Calculated properties

Calculations on V3W3Mo2 in Immm with r²SCAN+SOC (remark: doubtful: it includes the strain energy of another functional's geometry) yield an E_form of -0.1 eV per atom.